According to LAK on r2SCAN geometries, an O atom (bonded to 1 In and 2 Ga; 3.18 Å from the defect) at interstitial H (charge +1; as a hydroxyl; nearest metals Ga at 2.5 Å, Ga at 2.6 Å, Ga at 2.6 Å, Ga at 3.1 Å and Ga at 3.2 Å) in amorphous oxide with a metal composition of In:Ga:Zn = 1:4:1 (remark: such values missed their lab check; a learned potential made the glass) has a quadrupole coupling C_Q of ¹⁷O of 3.86 MHz.
At the HSE06 on r2SCAN geometries level, a Ga atom (bonded to 4 O at 1.79 to 1.89 Å) (the lower in coupling of 2 such) in gallium zinc oxide (amorphous, 5 Ga per 1 Zn) (pristine, quenched model 6) (remark: such values missed their lab check; a learned potential made the glass) shows a quadrupole coupling C_Q of ⁷¹Ga of -22.5 MHz.
According to r2SCAN+rVV10, Be on In's site in In3AlAs4 (space group P-43m) (an ordered alloy) has a Bader charge of the Be atom (defect charge -1) of 1.58 e.
At the RPBE//rev-vdW-DF2 level, the elementary step Ir(CH2CHCH2)(CO)3* → Ir(CO)3* + CH2CHCH2* on Ir(211) at an O precoverage of 7.7 nm⁻² (surface cell area 1.82 nm²) (remark: an adsorbed state may be short-lived; it may split as it lands; the barrier may be too high, as the path starts above the reactants' lowest state; a lower path may have been missed; the reactant is unbound in this method, so this means little) shows an activation barrier from the adsorbed reactant of 1.38 eV.
According to rev-vdW-DF2, the band of the C-C stretch of CH3 bonded to C (mixed with the rock of CH3 bonded to C; O-C stretch of CH bonded to two C and O; the lower in wavenumber of 2 such; one mode per cell) at the reacting site after the step AlMe2(OiPr) → AlMe(OiPr)* + Me* on bare Mo(110) (1.1 nm² cell) (remark: such values missed their lab check in r2SCAN+rVV10; the product may have lower forms) has a harmonic wavenumber of 891 cm-1.
According to optB88-vdW//rev-vdW-DF2, the reaction Al(C2H5)2(dmap)* → Al(C2H5)(dmap)* + C2H5* on Al-terminated θ-CuAl2(001) (dmap: 1-dimethylamino-2-propoxide) (remark: the same calculation in rev-vdW-DF2 missed its lab check) has an activation barrier from the adsorbed reactant of 0.50 eV and an energy of the transition state relative to the gas-phase reactant of -1.43 eV.
According to rev-vdW-DF2, C54-TiSi2(131), Si/Ti termination, with O in a subsurface interstitial site (a < b < c setting, O coverage 1.4 nm⁻², lowest-energy site ≤ 2.15 Å deep) (remark: this method missed its lab check on pure metals; run without spin, though it may be magnetic) has an absorption energy (O taken from gaseous H2O minus H2, negative if exothermic) of 0.11 eV and an energy relative to O on the surface of 2.06 eV.
At the HSE06 on r2SCAN+rVV10 geometries level, (La, Ga) co-substituted perovskite BaTiO3 (2 La on Ba sites and 2 Ga on Ti sites per 8 formula units) (single SQS, zero stress, space group Cm) (remark: not checked against measurements) shows a calculated band gap of 3.61 eV.
At the TASK level, an O vacancy with added Cl near the interface of amorphous La2O3 on amorphous SiO2 (1.8 Å into the amorphous La2O3 from interface 1) (remark: one site in one model; shallow levels aren't counted; includes a wider rearrangement of the stack) shows a stable charge with the Fermi level at the VBM of amorphous La2O3 of 1 e and a stable charge with the Fermi level at the CBM of amorphous La2O3 of -1 e.
At the r2SCAN level, interstitial In diffusion in orthorhombic rhodium silicide (space group Pnma, no. 62) (b is the shortest and c the longest lattice vector) shows a Bader charge of In (at the transition state) of 0.59 e, a magnetic moment of In (at the transition state) of 0 μB, a relaxation volume (at the transition state) of 29.3 Å³, a shortest In-Rh distance (at the transition state) of 2.46 Å and a shortest In-Si distance (at the transition state) of 2.48 Å.
According to HSE06, interstitial oxygen close to the interface of m-HfO2(001) with amorphous SiO2 (6.3 Å into the monoclinic HfO2 from interface 1, bonded to 3 Hf + 1 O at charge +2, bonded to 3 Hf at charge -2) (remark: one site in one model; the defect moves or rebonds away from this site; its depth differs with its charge; this method missed its lab check) has an effective correlation energy U (charge -1) of -0.63 eV.
According to binary-encounter-Bethe (BEB) theory on G0W0 levels//ωB97X-D3(BJ), gaseous P(tBu)Cl2 (name: (tert-butyl)dichlorophosphine) (remark: not checked against measurements) has a total electron-impact ionization cross section at 10 eV of 0.0953 Å², a total electron-impact ionization cross section at 12 eV of 0.589 Å², a total electron-impact ionization cross section at 15 eV of 2.98 Å², a total electron-impact ionization cross section at 20 eV of 8.17 Å², a total electron-impact ionization cross section at 30 eV of 15.4 Å² and a total electron-impact ionization cross section at 50 eV of 21.1 Å².
According to DD-PBE0 on HSE06 geometries, Y on Zr's site in monoclinic ZrO2 (space group P21/c) (charge 0, spin 1/2, about C1 symmetry, nucleus: Y with 7 O at 2.17 to 2.37 Å, part of the defect, 2.37 Å from the atom with the most spin) (remark: a lower, rearranged state exists; the isotropic part lacks core polarization) has an isotropic ⁸⁹Y hyperfine coupling a of 3.16 MHz and an axial ⁸⁹Y hyperfine coupling b (A∥ = a + 2b) of 0.11 MHz.
At the r2SCAN ΔSCF level, an O atom (of a hydroxyl; neighbours Ga at 2.05 Å (which has 3 O), Zn at 2.11 Å (4 O), In at 2.34 Å (6 O); H at 0.983 Å; 0.98 Å from the defect) at interstitial H (charge -1; as a hydroxyl; nearest metals Ga at 2.3 Å, Zn at 2.4 Å, Zn at 2.7 Å, In at 2.8 Å and Ga at 2.8 Å) in amorphous oxide with a metal composition of In:Ga:Zn = 1:3:2 (remark: a learned potential made the glass; metals trap two of the electrons, and in HSE06 such forms are almost never as stable as charge +1; includes a lasting rearrangement of the glass; without the cell's charged background, about 0.2 eV higher per unit of positive charge) shows a core-level O 1s binding-energy shift (relative to its element's mean in the defect-free film) of 1.38 eV.
At the r2SCAN level, an In atom (bonded to 6 O; 3.98 Å from the defect) at an O vacancy (charge +2; the missing O was bonded to 4 Zn; nearest metals Zn at 1.9 Å, Zn at 1.9 Å, Zn at 2.1 Å, Zn at 2.3 Å and Zn at 3.4 Å) in amorphous In-Zn oxide (In:Zn = 1:5) (remark: not checked against measurements; a learned potential made the glass; includes a lasting rearrangement of the glass; without the cell's charged background, about 0.2 eV higher per unit of positive charge; with the core hole its sign may differ) shows an initial-state In 1s binding-energy shift (relative to its element's mean in the defect-free film) of -0.67 eV and an initial-state In 1s binding-energy shift (relative to the same atom without the defect) of -0.13 eV.
At the LAK on r2SCAN geometries level, an O atom (bonded to 2 In and 1 Ga; 3.53 Å from the defect) at two interstitial H from a split H2 (charge 0; as one H on metal and a hydroxyl; the metals nearest to either H are In at 1.9 Å, Zn at 2.4 Å, Zn at 2.4 Å, Zn at 2.5 Å and Zn at 2.5 Å) in amorphous oxide with a metal composition of In:Ga:Zn = 2:1:2 (remark: such values missed their lab check; a learned potential made the glass) shows a quadrupole coupling C_Q of ¹⁷O of 5.53 MHz.
At the harmonic transition-state theory on optB88-vdW//rev-vdW-DF2 level, the reaction AlH2(iPr-amd)* → AlH2* + iPr-amd* on Al/Cu-terminated η2-CuAl(001) (axes b < c < a) (iPr-amd: N,N'-diisopropylacetamidinate) (remark: the same calculation in rev-vdW-DF2 missed its lab check on barriers; the barrier may be too low, as DFT didn't follow the whole path) shows a log10 of the forward rate constant in s⁻¹ (200 °C) of 4.9, a log10 of the forward rate constant in s⁻¹ (300 °C) of 6.3, a log10 of the forward rate constant in s⁻¹ (400 °C) of 7.3, a log10 of the backward rate constant in s⁻¹ (300 °C, per site at unit coverages) of 5.2 and a log10 of the reaction probability per collision from the gas (300 °C) of 0.0.
According to PBE0-D3(BJ) on r2SCAN+rVV10 geometries, the reaction C=C + HCl → C(Cl)-CH of one molecule with one C=C bond in hydrogenated a-C containing 36 atom % H (C96H54 supercell) (for one 1.36 Å C=C bond taken as typical, the attacked C having 3 C neighbours and the other double-bonded C having 3 C neighbours at 117°, 117° to the bond axis) (remark: the same calculation in r2SCAN+rVV10 missed its lab check on reaction energies; the glass is a bond-switching model) has a reaction energy (from the free gas and the empty glass, negative if favourable) of 1.16 eV.
According to r2SCAN ΔSCF on r2SCAN+rVV10 geometries, a surface Hf atom (bonded to 3 O and 4 F, and to F of the adsorbate; 2.2 Å below the adsorbate-free surface's top heavy atom) beside intact adsorbed CHF3 on fluorinated monoclinic HfO2(-111), with 18.3 F per nm² (coverage 0.76 per nm²) (remark: its lab check passed, but had no case like this; the surface is metastable, as it has a lower form; less sure for a transition metal in a compound) has a core-level Hf 4f7/2 binding-energy shift (relative to the substrate's own line) of 1.11 eV, an initial-state part of the Hf 4f7/2 shift (relative to the substrate's own line) of 0.82 eV and a final-state (screening) part of the Hf 4f7/2 shift (relative to the substrate's own line) of 0.29 eV.
According to HSE06, a Hf dopant on an Y site in bixbyite yttrium(III) oxide (charge 0, spin 1/2, on the Y site with 6 O at a mean 2.28 Å, about C1 symmetry, nucleus: Y with 6 O at 2.27 to 2.36 Å, 3.82 Å from the atom with the most spin) has a net spin on the atom (in its Voronoi cell) of 0.120 electrons, a net s spin on the atom (in its PAW sphere) of 0.007 electrons, a net p spin on the atom (in its PAW sphere) of 0.013 electrons, a net d spin on the atom (in its PAW sphere) of 0.063 electrons and a net f spin on the atom (in its PAW sphere) of 0.002 electrons.
At the r2SCAN with half a core hole level, a random O atom in gallium zinc oxide (amorphous, 1 Ga per 5 Zn) (without defects) (remark: such values missed their lab check; a learned potential made the glass) shows a centroid of the O K-edge absorption (over 528 to 548 eV, with 1 eV broadening, calibrated to ZnO's measured peak, mean over the 3 sites where it's bonded to 2 Ga and 1 Zn) of 539.32 eV, a centroid of the O K-edge absorption (over 528 to 548 eV, with 1 eV broadening, calibrated to ZnO's measured peak, mean over the 6 sites where it's bonded to 1 Ga and 2 Zn) of 539.04 eV, a centroid of the O K-edge absorption (over 528 to 548 eV, with 1 eV broadening, calibrated to ZnO's measured peak, mean over the 22 sites where it's bonded to 1 Ga and 3 Zn) of 538.95 eV and a centroid of the O K-edge absorption (over 528 to 548 eV, with 1 eV broadening, calibrated to ZnO's measured peak, mean over the 24 sites where it's bonded to 4 Zn) of 538.80 eV.
At the HSE06 level, the Bi–vacancy pair (E center) (V_Si–Bi_Si) in silicon-I (charge +1, spin 1, about Cs symmetry, nucleus: Si with 3 Si at 2.34 to 2.37 Å and 1 Bi at 2.77 Å, 4.52 Å from the atom with the most spin) (remark: the ground state is unsure; rough, as it's sensitive to the k-mesh; the isotropic part lacks core polarization) shows an isotropic ²⁹Si hyperfine coupling a of -3.62 MHz and an axial ²⁹Si hyperfine coupling b (A∥ = a + 2b) of -1.63 MHz.
According to RPBE at r2SCAN's lattice, the vacancy-P pair (V_N–P_N) in wurtzite gallium(III) nitride (charge -1, Cs symmetry, local vibrational mode: the 2nd highest of 3, in a phonon gap) (remark: its lab check passed, but had no case like this) has a harmonic wavenumber of 435 cm-1.
According to rev-vdW-DF2, subsurface interstitial N under the Si-terminated tetragonal WSi2(112) surface (the most weakly bound atom of an adsorbed layer of 4.8 N atoms/nm² (4 per cell), with the others left on the surface, most stable site 2.15 to 4.3 Å deep) has a vibrational frequency of N in the fixed host (lowest of three modes) of 503 cm⁻¹, a vibrational frequency of N in the fixed host (middle of three modes) of 605 cm⁻¹ and a vibrational frequency of N in the fixed host (highest of three modes) of 724 cm⁻¹.